Te dissolved in Pt at 450 K by r²SCAN -> segregation energy at the deepest site -1.245 eV, volume added per dissolved atom 6.070 Å³
N dissolved in Pt at 800 K by r²SCAN -> segregation energy at the deepest site -0.796 eV, volume added per dissolved atom 11.075 Å³
Au in Pt at 500 K by r²SCAN -> segregation energy at the deepest site -0.383 eV, volume added per dissolved atom 1.975 Å³
Sb dissolved in Pt at 900 K by r²SCAN -> segregation energy at the deepest site -0.933 eV, volume added per dissolved atom 4.456 Å³